DFT-HSE06 predicts that Cl_O in low-density a-InGaZnO4 (5.53 g/cm³) (O site, original bond lengths Ga–O 1.86 Å, Zn–O 1.94 Å, In–O 2.32 and 2.40 Å) (remark: a learned potential made the glass; not checked against measurements; one site in one model; a lower form of another sort isn't counted) has a reaction energy of filling the O vacancy (negative if favourable) (from ½Cl2, charge 0 when empty and +1 when filled, Fermi level at the conduction band minimum) of -1.45 eV and a reaction energy of filling the O vacancy (negative if favourable) (from ½Cl2, charge +2 when empty and +1 when filled, Fermi level at the conduction band minimum) of -1.62 eV.